Calculations on trigonal PtSnS$_{4}$ (No. 156) with r²SCAN+rVV10 yield a conduction-band effective mass of 0.53 m_e.